Computed values

We ran r²SCAN+U on InMoO4Zn [Imma] and found that its C44 is 61.1 GPa, its C55 is 66.2 GPa and its C66 is 50.3 GPa. When MgWIr2 [P4/mmm] is calculated with DFT-r2SCAN, the shortest W–Ir distance is 2.69 Å and the shortest Mg–Ir distance is 2.76 Å. We ran r²SCAN+U on Ag2CaCl8Pu [P2/m] and found that its Bader partial charge averaged over Ag sites is 0.69 e, its Bader partial charge averaged over Ca sites is 1.60 e, its Bader partial charge averaged over Pu sites is 2.26 e and its Bader partial charge averaged over Cl sites is -0.66 e. When Al2Co2FeIrMn2 [P-4m2] is calculated with DFT-r2SCAN, the Ir 5d orbital occupancy per atom is 8.2, the iridium 5d band centre (filled states only, Fermi level at zero) is -3.36 eV, the Al 3p orbital occupancy per atom is 2.6 and the aluminum 3p band centre (filled states only, Fermi level at zero) is -3.77 eV.